According to optB88-vdW, beta-cobalt monoaluminide has a site-resolved spin magnetic moment of Co of 0.00 μ_B.